Computed values

transition-state theory on r²SCAN+rVV10 run on amorphous SiO2 surface bearing 4.1 OH groups per nm², reaction O-H* + Ru(tmm)(CO)3 → O-Ru(CO)3(tmm·H)* (Ru(tmm)(CO)3 = tricarbonyl(trimethylenemethane)ruthenium) at a full inhibitor layer of butyl(dimethylamino)dimethylsilane (bound by SiMe2(nBu)(NMe2) + H* → SiC6H15* + C2H7N; 2.1 per nm²), less one molecule per cell,, in-plane cell area 1.45 nm², pressure of the gas 10 Pa (remark: not checked against measurements; from a constrained structure, not a true saddle; one patch of a glass that a learned potential made; the slab has a lower form; with estimated vibrations) finished: activation energy for reaction out of the adsorbed state from the Arrhenius equation at 250 °C = 1.22 eV, log10 of the attempt frequency for reaction from the adsorbed state in s⁻¹ at 250 °C = 11.9, log10 k_fwd (k_fwd in s⁻¹, adsorbed reactant) at 250 °C = 0.2, decadic logarithm of the reverse reaction rate constant, k in s⁻¹, at 250 °C = 1.5, log10(forward TOF / s⁻¹) at 250 °C, without the back reaction = -7.7